Calculated properties

* nickel beryllium silicide Ni3BeSi4 (P-1, #2): DFT (r2SCAN) ρ_calc 5.19 g/cm³, formation energy with respect to competing phases 60 meV/atom, atomisation energy per atom 4.93 eV/atom, density of states at the Fermi level 0.19 per eV per atom
* indium antimonide InSb (C2/m, #12): r2SCAN+rVV10 E_f 0.0 eV/atom [measured: InSb (zincblende, F-43m): formation enthalpy -30.5 kJ/mol (300 K)]